Computed values

crystal	space group	case	theory	remark	result	experiment
ZrSn3Se8	P-3m1, trigonal	+3.38% [11-20]/[0001] shear strain	PET-OMat-S+D3(BJ) (machine-learned potential)	-	energy relative to the unstrained cell 0.860 meV/atom; shear stress 0.318 GPa	-
ZnS	P6_3mc, hexagonal	under uniaxial strain of +2.25% in the [1-100] direction	DFT (PBEsol)	-	hole mass (harmonic mean over directions) 0.502 m_e; energy relative to the unstrained cell 2.745 meV/atom; uniaxial stress, positive in tension 2.243 GPa	unstrained ZnS (phase not stated): hole mass = 0.58 m_e
VRhCoPd	Pmmm, orthorhombic	-	PBEsol+SOC	doubtful	net moment 0.18 μB per atom	-
RuH3	Pm-3m, cubic	at the lattice parameters of FeH3	DFT (PBEsol)	-	elastic constant C44 116.0 GPa; Poisson's ratio (Hill average) 0.349; longitudinal speed of sound in a polycrystal 9.211 km/s; transverse speed of sound in a polycrystal 4.438 km/s; elastic Debye temperature 910.5 K	-
SrCaS4	C2/m, monoclinic	-	r2SCAN meta-GGA	-	bulk modulus 46 GPa	-
CdFeRh4Al2	P4/mmm, tetragonal	-	DFT (PBEsol)	-	theoretical band gap 0.00 eV	-
TaV5Rh2	P-4m2, tetragonal	(001) in-plane biaxial strain of +1%	DFT (PBEsol)	-	theoretical band gap 0.00 eV	-
Rh3Co2	Cmmm	-	r2SCAN meta-GGA	-	net moment 1.35 μB per atom	-
MgCoIrSn	F-43m	+1.5% biaxial strain in the (110) plane	MACE-MPA-0 (machine-learned potential)	-	volume 15.6 Å³ per atom	-
Y3AgPd2Si2Ge	Amm2, orthorhombic	under uniaxial strain of +1% in the [100] direction	LAK	-	density of states within about 0.2 eV of the Fermi level 0.531 states/eV per atom	-
rock-salt HgO	Fm-3m, cubic	initialized in the I4/mmm phase	MS-PBEl	-	reflectance at 589 nm 29.89 %; refractive index at 589 nm 2.812; extinction coefficient at 589 nm 1.230; refractive index at 193 nm 1.166; extinction coefficient at 193 nm 1.363	HgO (yellow, Pnma): refractive index = 2.37
C20H12N4NiS8	P-1, triclinic	at 4 gigapascals	rVV10	-	longest distance from C to its first shell of neighbours 1.499 Å; change in volume -14.79 %	-
CoPtNi2Si4	I4mm, tetragonal	(001) biaxial strain, ε∥ = +2.4%, ε⊥ = 0	r2SCAN+rVV10+SOC	-	density of states within about 0.2 eV of the Fermi level 0.314 states/eV per atom; energy relative to the unstrained cell 17.89 meV/atom; mean in-plane stress, positive in tension 9.393 GPa	-
Co5WSi4	P4/mmm, tetragonal	-	PET-OMat-S (machine-learned potential)	without LO-TO splitting	top optical phonon 359 cm⁻¹	-
Sr2AlGaSn2H2	P3m1, trigonal	-	MACE-MPA-0 (machine-learned potential)	-	shear modulus (Hill average) 26.96 GPa; Young's modulus (Hill average) 66.75 GPa; elastic constant C11 95.69 GPa; elastic constant C12 32.64 GPa; elastic constant C13 24.34 GPa; elastic constant C33 50.27 GPa	-
TaSi3C4	R3m, rhombohedral	-	SevenNet-l3i5 (machine-learned potential)	-	elastic constant C44 62.16 GPa; Poisson's ratio (Hill average) 0.288; longitudinal speed of sound in a polycrystal 7.425 km/s; transverse speed of sound in a polycrystal 4.053 km/s; elastic Debye temperature 597.8 K	-